Computed values

Formula; Case; Theory; Remark; Result
the reaction MoO2Cl2* → MoOCl2* + O* on Mo(110) precovered with 5.3 Cl per nm²; 1.12 nm² cell; RPBE//rev-vdW-DF2; the layer rearranges into a higher form than its reference, and a lower one may exist; "energy of the transition state relative to the gas-phase reactant -1.25 eV; energy of the transition state less that on the clean surface, both relative to the gas 1.56 eV"
an intermediate of the gas-phase ligand exchange Ti(N(CH3)2)4 + AlH3 → TiH(N(CH3)2)3 + AlH2(N(CH3)2); singlet, with both the old and the new bonds; r2SCAN-D4//ωB97X-D3(BJ); not checked against measurements; enthalpy at 298 K relative to the separated reactants -142.7 kJ/mol
substitutional Cl on the Sc site at the Σ5 (210)[001] symmetric tilt grain boundary in L1₂-ordered Al3Sc; one segregated atom for every 1.12 nm² of boundary; r2SCAN; not checked against measurements; "Rice-Wang change in the work of separation per solute atom (negative if embrittling) (solute at its most stable site on either fracture surface) -3.12 eV; change in the work of separation per area (solute at its most stable site on either fracture surface) -0.45 J/m²; free-surface segregation energy from a substitutional site in bulk Al3Sc (negative if bound) (solute at its most stable site on either fracture surface) -4.44 eV"
adsorbed CF4 on Ir(111); -; rev-vdW-DF2; -; longest F-C bond length within the adsorbate 1.34 Å